Computed values

With r2SCAN, we obtain for Ca1 Gd1 In2 Pd4 (P-6m2) an average net Bader charge per Ca atom of 1.40 e, an average net Bader charge per Gd atom of 1.63 e, an average net Bader charge per Pd atom of -0.91 e and an average net Bader charge per In atom of 0.30 e. With r²SCAN+rVV10, we obtain for Ba1 Cu1 Sb1 (I4<sub>1</sub>md) an average net Bader charge per Ba atom of 1.28 e, an average net Bader charge per Cu atom of -0.21 e and an average net Bader charge per Sb atom of -1.06 e. Calculations on As1 O2 (P2<sub>1</sub>/m) with r²SCAN+rVV10 yield an average net Bader charge per As atom of 2.40 e and an average net Bader charge per O atom of -1.20 e. With r²SCAN+rVV10, we obtain for Mn1 Rb3 Sc3 Te8 (R-3m) an average net Bader charge per Rb atom of 0.78 e, an average net Bader charge per Mn atom of 0.97 e, an average net Bader charge per Sc atom of 1.70 e and an average net Bader charge per Te atom of -1.05 e. With r²SCAN+U, we obtain for Cs1 O16 P5 V2 (Pc) an average net Bader charge per Cs atom of 0.94 e, an average net Bader charge per V atom of 2.09 e, an average net Bader charge per P atom of 3.88 e and an average net Bader charge per O atom of -1.53 e. Calculations on Ra3Al2Ge2 (Immm) with r2SCAN yield an average net Bader charge per Ra atom of 1.16 e, an average net Bader charge per Al atom of 0.31 e and an average net Bader charge per Ge atom of -2.05 e. With r²SCAN+rVV10, we obtain for Cl1 Cs4 P1 (R-3m) an average net Bader charge per Cs atom of 0.68 e, an average net Bader charge per P atom of -1.83 e and an average net Bader charge per Cl atom of -0.89 e. With r2SCAN, we obtain for Bi1 F8 Ra2 (Imm2) an average net Bader charge per Ra atom of 1.78 e, an average net Bader charge per Bi atom of 2.54 e and an average net Bader charge per F atom of -0.76 e.